r2SCAN meta-GGA gives iron substituting for vanadium (Fe_V) (site 2 of 3) in NbV3O8 (space group No. 8) (doped with 11.1% iron) a lattice constant a of 12.22 Å, a cell length b of 3.738 Å, a c of 6.607 Å, a ⟨d⟩ from the doped site to its 6 NNs of 2.030 Å and a volume change per atom of 0.221 %.

r2SCAN meta-GGA predicts that aluminum substituting for boron (AlB) in Ca2IrB (space group No. 160) (substitution level 1/13) has a lattice constant a of 3.708 Å, a c of 23.27 Å, a ⟨d⟩ from the doped site to its 3 NNs of 2.484 Å and a volume change per atom of 2.175 %.

r2SCAN meta-GGA predicts that Mg6CrMnO8 (space group No. 123) has a lattice constant a of 4.283 Å and a c of 8.461 Å.

r2SCAN meta-GGA predicts that W substituting for Mo in MoCu (space group P4/mmm) (1 in 16) has a lattice constant a of 2.563 Å, a c of 4.129 Å, a ⟨d⟩ from the doped site to its 12 NNs of 2.685 Å and a volume change per atom of 0.097 %.

r2SCAN meta-GGA predicts that LaAl2Si2 (space group No. 164) has a lattice constant a of 4.228 Å and a c of 7.039 Å.

r2SCAN meta-GGA predicts that lead substituting for gallium (PbGa) (site 2 of 2) in Ga4Al3P7 (space group No. 44) (substitution level 1/8) has a lattice constant a of 3.898 Å, a cell length b of 27.36 Å, a c of 5.518 Å, a ⟨d⟩ from the doped site to its 4 NNs of 2.675 Å and a volume change per atom of 3.047 %.

r2SCAN meta-GGA predicts that selenium substituting for sulfur (SeS) (6-fold site) in La3NOS2 (space group No. 12) (substitution level 1/8) has a lattice constant a of 15.87 Å, a cell length b of 4.104 Å, a c of 10.06 Å and a volume change per atom of 0.441 %.

r2SCAN meta-GGA gives palladium substituting for iridium (PdIr) in YIrZn (space group No. 63) (substitution level 1/12) a lattice constant a of 4.143 Å, a cell length b of 9.887 Å, a c of 5.538 Å, a ⟨d⟩ from the doped site to its 11 NNs of 2.912 Å and a volume change per atom of 0.309 %.